Computed values

At the PBE level, a neutral vacancy on the N sublattice (next to 2 Al and 4 Sc) in ordered Sc$_{0.8}$Al$_{0.2}$N [C2/m, #12] (30-atom host supercell) shows an average outward relaxation of the first-neighbor shell around the defect of 0.081 Å and a maximum change in position of a host atom of 0.121 Å.
At the PBE level, a neutral Hf-on-S antisite defect in Hf$_2$CS [R$\bar{3}$m, #166] (28-atom host supercell) shows an average outward relaxation of the first-neighbor shell around the defect of 0.036 Å and a maximum change in position of a host atom of 0.266 Å.